Simulation summary

PBEsol gives the (11$\bar{2}$0) Zn$_5$SSe$_3$Te surface (R3m) (film 8.0 angstroms in thickness) a calculated bandgap of 1.85 eV.
r2SCAN predicts that a neutral C$_\text{i}$ center in HfNbN$_2$ (P$\bar{6}$m2) (calculated in a cell of 48 atoms) has a maximum atomic displacement in the host lattice of 0.712 angstrom.